DFT results

We ran r2SCAN+rVV10 with HSE06 band edges on the sulfur vacancy in InSbS3 (Pnma, No. 62) (4c site (0.0, 0.25, 0.88), most favorable growth conditions for this defect) (remark: further charges may be stable) and found that its formation energy in the +2 charge state with the Fermi level at the valence band maximum is -1.33 eV, its formation energy in the 0 charge state with the Fermi level at the valence band maximum is 1.92 eV, its formation energy in the -1 charge state with the Fermi level at the valence band maximum is 4.26 eV and its formation energy in the -2 charge state with the Fermi level at the valence band maximum is 6.27 eV.
We ran r2SCAN with HSE06 band edges on vanadium at the zinc position in Zn2Cu2Ca3As4 (P-3m1, No. 164) (under the most favorable growth conditions for the defect) and found that its formation energy in the +1 charge state with the Fermi level at the valence band maximum is 0.81 eV, its formation energy in the 0 charge state with the Fermi level at the valence band maximum is 0.61 eV, its formation energy in the -1 charge state with the Fermi level at the valence band maximum is 1.08 eV and its formation energy in the -2 charge state with the Fermi level at the valence band maximum is 1.88 eV.